Calculated properties

CH2CHCH_ad on the RhAl(110) facet terminated by both Al and Rh in the presence of 11.9 preadsorbed aluminum atoms per nm², 1.01 nm² cell by rev-vdW-DF2 => net Bader charge on the adsorbate -1.68 e, work function change on adsorption -0.43 eV, highest harmonic wavenumber of the adsorbate 2995 cm-1
titanium(III) nitride (Fm-3m), (243) facet, unreconstructed, vicinal to Ti-ended (111), lowest-energy edge termination in PBEsol at midway chemical potentials, whose least coordinated atom is Ti with 3 neighbours, with 1 more N atom per period than the crystal and its terraces would have by LDA on rescaled PBEsol geometries (remark: not checked against measurements) => surface energy (chemical potentials midway between the pure elements' limits) 3.8 J/m2
amorphous oxide of In and Zn in the atomic ratio 2:1, Zn atom (bonded to 4 O at 1.94 to 2.03 Å), defect-free, quenched sample 4 by r2SCAN (remark: such values missed their lab check; a learned potential made the glass) => quadrupole coupling C_Q of ⁶⁷Zn 11.0 MHz, field-gradient asymmetry η 0.77
SiH(SiH3)F-SiH3 + OH⁻ + N(CH3)4⁺ (aqueous Si–Si cleavage, Si cluster model), 3 further explicit waters, etchant at 1 mol/L, its parts already together, associative path by r²SCAN-D4/SMD//B3LYP-D4 (remark: this method missed its lab check) => Gibbs energy of the reactant complex relative to the separated reactants (25 °C) 30.4 kJ/mol, Gibbs energy of the intermediate relative to the separated reactants (adduct, 25 °C) -20.1 kJ/mol, Gibbs energy of the second transition state relative to the separated reactants (Si-Si breaks and H transfer, 25 °C) 13.0 kJ/mol, Gibbs energy of the product complex relative to the separated reactants (25 °C) -110.2 kJ/mol
unmodified niobium (110), ordered monolayer of the thiol C6H6S (R-SH → RS* + ½ H2, R = phenyl), 3.72 molecules per nm², 2 per cell by BEEF-vdW on rev-vdW-DF2 geometries (remark: not checked against measurements; a ring has leant over, and binds through its carbons) => reaction energy per molecule (from the uncoated surface and the gas, negative if favourable) -2.58 eV
(101) surface of α-cristobalite SiO2 with a single-silanol density of 4.9 nm⁻², surface O atom (bonded to H and Si, and to Ta of the adsorbate; donating an H bond to O; 0.1 Å below the adsorbate-free surface's top heavy atom) beside the adsorbed product of the step O-TaCl4* + NH3 → O-TaCl3(NH2)* + HCl (earlier: TaCl5 binds at O-H and loses Cl as HCl), coverage 0.61 per nm² by r²SCAN on r²SCAN+rVV10 geometries (remark: the product may have lower forms) => Bader charge of O (ground state) -1.48 e, Bader charge of O (with the core hole, counting its charge) -0.91 e
reaction MoH2(EtCp)2* → MoH(EtCp)2* + H* on Mo(110) precovered with 9.1 O per nm², 1.75 nm² cell by harmonic transition-state theory on r²SCAN+rVV10//rev-vdW-DF2 (remark: the same calculation in rev-vdW-DF2 missed its lab check on clean surfaces' barriers; an adsorbate's ring lies on the surface, and has nearly left its metal; may be too fast, as any rise to the separated fragments isn't counted) => log10 of the forward rate constant in s⁻¹ (200 °C) 10.3, log10 of the forward rate constant in s⁻¹ (300 °C) 10.8, log10 of the forward rate constant in s⁻¹ (400 °C) 11.1
amorphous InGaZnO_x (In/Ga/Zn molar ratio 2/1/3), O atom (bonded to 1 In, 1 Ga and 1 Zn; 3.30 Å from the defect) at an O vacancy holding one H (charge -1; as H on metal; the missing O was bonded to 2 In and 2 Zn; nearest metals Zn at 1.8 Å, Zn at 1.9 Å, In at 2.4 Å, In at 3.1 Å and Zn at 3.5 Å) by r2SCAN (remark: not checked against measurements; a learned potential made the glass; the structure isn't a minimum in HSE06; it may ionize in a larger cell; metals trap two of the electrons, and in HSE06 such forms are almost never as stable as charge +1; without the cell's charged background, about 0.2 eV higher per unit of positive charge; with the core hole its sign may differ) => initial-state O 1s binding-energy shift (relative to its element's mean in the defect-free film) -0.03 eV, initial-state O 1s binding-energy shift (relative to the same atom without the defect) 0.06 eV
C (Fd-3m), Be on C's site next to a vacancy of C, net spin 1 μB at charge +1 and 0 μB at charge 0 by r2SCAN (remark: one charge would lose its carrier to a band; this method missed its lab check) => transition level above valence band (+1/0) -0.26 eV, transition level below conduction band (+1/0) 4.62 eV
amorphous oxide of Ga and Zn in the atomic ratio 2:1, O atom (bonded to 2 Ga and 1 Zn; 3.26 Å from the defect) at interstitial H (charge -1; as H on metal; nearest metals Ga at 1.7 Å, Ga at 1.8 Å, Zn at 2.7 Å, Zn at 3.0 Å and Ga at 3.1 Å) by HSE06 on r²SCAN geometries (remark: such values missed their lab check; a learned potential made the glass; usually not the lowest form at this charge) => quadrupole coupling C_Q of ¹⁷O 6.13 MHz
nickel monosilicide (Pnma), carbon in an interstitial position, another low site, C next to 4 Si and 2 Ni, host Ni displaced off the lattice sites, 0.78 Å from the nearest ideal Ni site by r2SCAN => vibrational energy ħω of C in the fixed host (lowest of three modes) 48 meV, vibrational energy ħω of C in the fixed host (middle of three modes) 72 meV, vibrational energy ħω of C in the fixed host (highest of three modes) 78 meV
Mg-Ge codoped zincblende GaN with 8.33% and 8.33% of the cations replaced, respectively, stress-free, one quasi-random Ga40Mg4Ge4N48 cell by r2SCAN (remark: not checked against measurements) => energy relative to the wurtzite phase -0.3 meV per formula unit
a 4-atom Bi cluster on bare WC(0001), ending in W, lowest form found, unreacted with the surface by RPBE (remark: the same calculation in r2SCAN+rVV10 missed its lab check; a larger cell may hold a lower, longer shape) => binding energy per atom against isolated adatoms (positive if bound) 0.05 eV, energy to detach one atom as an isolated adatom 0.02 eV, binding energy per atom against free atoms (positive if bound) 3.54 eV, energy to split into adsorbed clusters of 2 and 2 atoms 0.36 eV
polar orthorhombic (Pca21) ZrO2 with Ge on 6.25% of the cation sites and Ti on 6.25% of the cation sites, stress-free, one quasi-random Zr28Ge2Ti2O64 cell, uniform polarization reversal through the tetragonal structure by r²SCAN+rVV10 (remark: the polar phase is strongly distorted) => volume per cation site (at the transition state) 33.72 Å³, theoretical band gap (at the transition state) 3.5 eV
Sn-doped BAs (F-43m, 3.12% of B sites substituted, 1.1×10²¹ cm⁻³), periodic array of neutral dopants, at the undoped r2SCAN lattice, no spin-orbit coupling by TASK on r²SCAN geometries (remark: the same calculation in HSE06 missed its lab check) => optical effective mass (undoped host with as many electrons in rigid bands) 0.347 m_e, unscreened plasma energy (undoped host with as many electrons in rigid bands) 2.13 eV
β-gallium sesquioxide (C2/m), zinc on the gallium site paired with fluorine on the oxygen site, charge +1, spin 1/2, on the Ga site with 4 O at a mean 1.84 Å and the O site with 3 Ga at a mean 1.91 Å, about C1 symmetry, nucleus: F with 1 Zn at 2.02 Å and 2 Ga at 2.07 to 2.10 Å, part of the defect, 3.1 Å from the atom with the most spin by r²SCAN on HSE06 geometries => net spin on the atom (in its Voronoi cell) 0.000 electrons